Simulation summary

With r2SCAN+rVV10, we obtain for MoCl5 adsorbed on a full inhibitor layer of CF3C2H4SH (bound by CF3C2H4SH + OH* → C3H4SF3* + H2O; 2.7 per nm²), less one molecule per cell, on a-Al2O3 (7.2 OH/nm²) (1.11 nm² cell) (remark: not checked against measurements; one patch of a glass that a learned potential made; the slab has a lower form) a molecular adsorption energy (negative if bound) of -1.94 eV.